[LAK on r²SCAN geometries] melt-quenched amorphous InGaZnO4 (quench rate 270 K/ps), In atom (with a share of the trapped electrons; neighbours O at 2.09, 2.27, 2.28 and 2.39 Å; nearest metal Zn at 2.77 Å; 1.59 Å from the defect) at an O vacancy (charge 0; the missing O was bonded to 1 In, 1 Ga and 2 Zn; nearest metals In at 1.6 Å, Zn at 1.8 Å, Ga at 2.3 Å, Zn at 2.8 Å and Ga at 3.4 Å) (remark: such values missed their lab check, which had only other elements; a learned potential made the glass): indium-115 quadrupolar coupling C_Q = -250 MHz, asymmetry parameter of the nuclear quadrupole interaction = 0.75